Simulation summary

Task: estimate the revTPSS result for iridium(IV) oxide [P4$_{2}$/mnm, #136] (+1% [100] uniaxial strain).
Answer: density of states within about 0.2 eV of the Fermi energy 0.501 states/eV per atom, total energy per atom referenced to zero strain 0.260 meV per atom and uniaxial stress (tension positive) 0.845 GPa

Task: estimate the PBEsol+SOC result for CaRu2Sb2 [I4/mmm].
Answer: density of states within about 0.2 eV of the Fermi energy 0.367 states/eV per atom

Q: What does OFR2 give for ScZrY$_{2}$P$_{2}$ [Immm, #71] (under biaxial strain of +1.6% in the (001) plane)?
A: The density of states within about 0.2 eV of the Fermi energy is 1.137 states/eV per atom, the total energy per atom referenced to zero strain is 5.321 meV per atom and the average of the two in-plane principal stresses (tension taken as positive) is 2.604 GPa.

Task: estimate the r²SCAN result for Mo$_{3}$Ti$_{5}$ [Im$\bar{3}$m, #229].
Answer: density of states within about 0.2 eV of the Fermi energy 1.538 states/eV per atom

Q: What does HSE give for TaRu5Si4 [P4/mmm] (+0.75% biaxial strain in the (110) plane)?
A: The density of states within about 0.2 eV of the Fermi energy is 0.293 states/eV per atom and the average of the two in-plane principal stresses (tension taken as positive) is 2.389 GPa.

Task: estimate the HSE result for body-centered cubic elemental potassium.
Answer: density of states within about 0.2 eV of the Fermi energy 0.654 states/eV per atom and mean magnitude of the group velocity on the Fermi surface 9.642 10⁵ m/s

Task: estimate the r²SCAN result for InCu$_{4}$Lu [F$\bar{4}$3m, #216] (under biaxial strain of +3.6% in the (001) plane).
Answer: density of states within about 0.2 eV of the Fermi energy 0.109 states/eV per atom, total energy per atom referenced to zero strain 21.96 meV per atom and average of the two in-plane principal stresses (tension taken as positive) 6.149 GPa

Q: What does DFT-LDA give for InHgSe [P$\bar{6}$m2, #187] (fixed HgAlSe cell)?
A: The density of states within about 0.2 eV of the Fermi energy is 0.282 states/eV per atom.

Task: estimate the WC result for TiMo7 [P4/mmm] (-3% biaxial strain in the (001) plane).
Answer: density of states within about 0.2 eV of the Fermi energy 0.516 states/eV per atom

Q: What does r2SCAN+rVV10 give for AlGaIrCa [R3m, #160]?
A: The density of states within about 0.2 eV of the Fermi energy is 0.357 states/eV per atom and the mean magnitude of the group velocity on the Fermi surface is 5.988 10⁵ m/s.

Q: What does GGA-PBEsol give for Ru$_{2}$WTa$_{2}$ [I4mm, #107]?
A: The density of states within about 0.2 eV of the Fermi energy is 1.365 states/eV per atom, the orientationally averaged unscreened plasma frequency is 4.568 eV, the free-carrier plasma energy in the ab plane is 4.698 eV, the unscreened plasma frequency along c is 4.295 eV, the product of resistivity and electron mean free path, averaged over directions is 7.588 10⁻¹⁶ Ω m² and the basal-plane resistivity scaling figure of merit (ρ$_{0λ}$) is 7.096 10⁻¹⁶ Ω m².

Q: What does r2SCAN+SOC give for OsV$_{2}$ [P$\bar{3}$m1, #164] (fixed Nb$_{2}$Os cell)?
A: The density of states within about 0.2 eV of the Fermi energy is 0.627 states/eV per atom.

Task: estimate the DFT-LDA result for Mg$_{5}$Sr [F$\bar{4}$3m, #216].
Answer: density of states within about 0.2 eV of the Fermi energy 0.550 states/eV per atom

Task: estimate the HSE result for GaCaN [P4$_{2}$/mmc, #131].
Answer: density of states within about 0.2 eV of the Fermi energy 0.296 states/eV per atom

Q: What does DFT-LDA give for CrTi$_{2}$Hf [Immm, #71]?
A: The density of states within about 0.2 eV of the Fermi energy is 1.163 states/eV per atom and the mean magnitude of the group velocity on the Fermi surface is 2.680 10⁵ m/s.

Task: estimate the r²SCAN result for Cu$_{4}$RbS$_{3}$ [P4/mmm, #123] (fixed KCu$_{4}$S$_{3}$ cell) (remark: doubtful: the average over energy may be far from the value at the Fermi level itself, and can even change the other way).
Answer: density of states within about 0.2 eV of the Fermi energy 0.491 states/eV per atom